DFT results

crystal & case & method & remark & ²⁷Al Fermi contact coupling A_iso [MHz] & b(²⁷Al) = (A_∥ − A_iso)/2 [MHz] \\
\hline
wurtzite aluminum nitride & Ga_Al–Hᵢ pair, charge 0, spin 1/2, about Cs symmetry, nucleus: Al with 4 N at 1.88 to 1.90 Å, 3.97 Å from the atom with the most spin & HSE06 & this charge is never the stable one; the isotropic part lacks core polarization & 25.6 & 2.73 \\
alpha-alumina & C_O–Si_Al pair, charge 0, spin 1/2, about C1 symmetry, nucleus: Al with 5 O at 1.88 to 2.02 Å and 1 C at 1.92 Å, 1.92 Å from the atom with the most spin & PBEsol on HSE06 geometries & the isotropic part lacks core polarization & -15.9 & 2.53 \\